At the r²SCAN level, Co$_3$Ga$_2$Ge (1 1 0) (Cmmm) (top layer half a layer of Ge, then Co) shows a surface energy of 1.64 J/m2.
At the r²SCAN level, the (10-11) surface of Cu2InGaO4 (P-3m1) (ending in half a plane of In over O) shows a surface energy of 1.02 J/m2.